Calculated properties

Formula; Symmetry; System; Theory; Bond length H-C (at the defect) [Å]
h-BN; P63/mmc; C on B's site next to interstitial H, at the measured lattice, charge 0, C3v symmetry; PBEsol; 1.104
monoclinic HfO2; P21/c; C on O's site next to interstitial H, charge +1, at a 3-fold site of O, C1 symmetry; PBEsol at r²SCAN's lattice; 1.102